{"compound": "KTaTe2", "space_group": "P63/mmc", "system": "(10-13) surface", "method": "r²SCAN+rVV10", "remark": "may be polar", "specific surface energy [J m-2]": 0.5}
{"compound": "ZnGaSbTe", "space_group": "Pmn2_1", "method": "r²SCAN+rVV10", "ρ [g/cm3]": 5.63, "energy relative to competing phases [meV atom⁻¹]": 25, "cohesive energy per atom [eV per atom]": 2.85}
{"compound": "LaMgGa", "space_group": "P-62m", "system": "(11-21) face", "method": "r2SCAN meta-GGA", "specific surface energy [J m-2]": 1.0}
{"compound": "Li2PaBr6", "space_group": "P-31m", "method": "HSE06 hybrid DFT", "calculated smallest direct gap [eV]": 3.31, "calculated fundamental gap including spin–orbit effects [eV]": 3.11}